First-principles data

SrCp2 adsorbed on bare Cu(111), coverage 1.14 per nm², intact by rev-vdW-DF2 => shortest adsorbate–surface Sr–Cu distance 3.15 angstrom